DFT results

Crystal; Space group; Case; Method; Remark; Result
baddeleyite-type hafnium dioxide; -; barium–vacancy complex (Ba_Hf–V_O), charge -1, spin 1/2, on the O site with 3 Hf at a mean 2.08 Å, about C1 symmetry, nucleus: O with 4 Hf at 2.14 to 2.29 Å, 2.14 Å from the atom with the most spin; DD-PBE0 on HSE06 geometries; -; "isotropic ¹⁷O hyperfine coupling a -24.9 MHz; axial ¹⁷O hyperfine coupling b (A∥ = a + 2b) -2.25 MHz; quadrupole coupling eQVzz/h of ¹⁷O -0.89 MHz; net spin on the atom (in its Voronoi cell) 0.018 electrons"
alpha-Al2O3; R-3c; Ga on Al's site next to Mg on Al's site, charge +1, spin 1, about C1 symmetry, nucleus: O with 4 Al at 1.87 to 2.01 Å, 2.5 Å from the atom with the most spin; HSE; -; "isotropic ¹⁷O hyperfine coupling a -7.76 MHz; axial ¹⁷O hyperfine coupling b (A∥ = a + 2b) -10.6 MHz; quadrupole coupling eQVzz/h of ¹⁷O -1.01 MHz; field-gradient asymmetry η 0.69; net spin on the atom (in its Voronoi cell) 0.120 electrons; net s spin on the atom (in its PAW sphere) 0.003 electrons"
ordered Hf₀.₅Zr₀.₅O₂; Pc; tantalum–hydrogen complex (Ta_Hf–Hᵢ), polar orthorhombic phase, Hf and Zr in alternate (001) planes, charge +1, spin 1/2, about C1 symmetry, nucleus: O with 1 Ta at 2.08 Å, 2 Zr at 2.13 to 2.26 Å and 1 Hf at 2.30 Å, 2.08 Å from the atom with the most spin; HSE; this charge is never the stable one; "isotropic ¹⁷O hyperfine coupling a 2.35 MHz; axial ¹⁷O hyperfine coupling b (A∥ = a + 2b) -2.49 MHz; quadrupole coupling eQVzz/h of ¹⁷O -1.55 MHz; field-gradient asymmetry η 0.69; net spin on the atom (in its Voronoi cell) 0.022 electrons"
alpha-quartz SiO2; P3221; Hf on Si's site next to interstitial Cu, charge 0, spin 1/2, about C1 symmetry, nucleus: O with 1 Si at 1.59 Å and 1 Hf at 1.98 Å, 2.56 Å from the atom with the most spin; PBEsol on HSE06 geometries; this charge is never the stable one; "isotropic ¹⁷O hyperfine coupling a -41.1 MHz; axial ¹⁷O hyperfine coupling b (A∥ = a + 2b) -14.9 MHz; quadrupole coupling eQVzz/h of ¹⁷O -2.32 MHz; net spin on the atom (in its Voronoi cell) 0.108 electrons"
β-gallia; -; titanium–oxygen complex (Ti_Ga–Oᵢ), charge 0, spin 1/2, on the Ga site with 6 O at a mean 2.00 Å, about C1 symmetry, nucleus: O with 1 Ti at 1.93 Å, 1 O at 1.97 Å and 1 Ga at 2.01 Å, part of the defect and with the most spin; HSE; this charge is never the stable one; "isotropic ¹⁷O hyperfine coupling a -35.3 MHz; axial ¹⁷O hyperfine coupling b (A∥ = a + 2b) -103 MHz; quadrupole coupling eQVzz/h of ¹⁷O -7.80 MHz; field-gradient asymmetry η 0.51; net spin on the atom (in its Voronoi cell) 0.614 electrons; net s spin on the atom (in its PAW sphere) 0.009 electrons"
MgO (magnesia); -; boron–nitrogen complex (B_Mg–N_O), charge +1, spin 1/2, about Cs symmetry, nucleus: O with 5 Mg at 1.99 to 2.06 Å, 2.9 Å from the atom with the most spin, mean of 2 alike; HSE; this charge is never the stable one; "isotropic ¹⁷O hyperfine coupling a -2.74 MHz; axial ¹⁷O hyperfine coupling b (A∥ = a + 2b) -3.67 MHz; quadrupole coupling eQVzz/h of ¹⁷O 1.03 MHz; field-gradient asymmetry η 0.14; net spin on the atom (in its Voronoi cell) 0.019 electrons; net p spin on the atom (in its PAW sphere) 0.018 electrons"
m-zirconium oxide; -; palladium at the zirconium position, charge -1, spin 1/2, about C1 symmetry, nucleus: O with 1 Pd at 1.97 Å and 2 Zr at 2.03 to 2.13 Å, 1.97 Å from the atom with the most spin; HSE; -; "isotropic ¹⁷O hyperfine coupling a -13.3 MHz; axial ¹⁷O hyperfine coupling b (A∥ = a + 2b) -3.49 MHz; quadrupole coupling eQVzz/h of ¹⁷O -5.93 MHz; field-gradient asymmetry η 0.18; net spin on the atom (in its Voronoi cell) 0.017 electrons; net s spin on the atom (in its PAW sphere) 0.002 electrons"
rutile titania; P4₂/mnm; technetium at the titanium position, charge +2, spin 1/2, about C2 symmetry, nucleus: O with 1 Tc at 1.74 Å and 2 Ti at 2.20 Å, 1.74 Å from the atom with the most spin; PBEsol on HSE06 geometries; -; "isotropic ¹⁷O hyperfine coupling a 1.95 MHz; axial ¹⁷O hyperfine coupling b (A∥ = a + 2b) 1.52 MHz; quadrupole coupling eQVzz/h of ¹⁷O -0.56 MHz; net spin on the atom (in its Voronoi cell) -0.018 electrons"